{"compound": "Fm-3m Pt(100) on I-4 Hg2GeSe4(001)", "method": "r2SCAN+rVV10", "shortest interfacial contact distance [Å]": 2.39, "interfacial dipole [eV]": 0.915}
{"compound": "P-3m1 Pr2O3(01-11) on Cmc21 Si2N2O(100)", "method": "r2SCAN+rVV10", "shortest interfacial contact distance [Å]": 1.60}
{"compound": "I-42m Ag2BaGeS4(100) on Fd-3m Si(111)", "method": "r2SCAN+rVV10", "shortest interfacial contact distance [Å]": 2.21}
{"compound": "cubic ScPt(110) grown on orthorhombic Ag₂BaSnSe₄(010)", "method": "r2SCAN+rVV10", "shortest interfacial contact distance [Å]": 2.53, "interfacial dipole [eV]": -0.798}